Computed values

GeSi$_{5}$ (C222)
functional: GW (G₀W₀@HSE06)
calculated lowest direct band-gap energy E$_{dir}$: 1.253 eV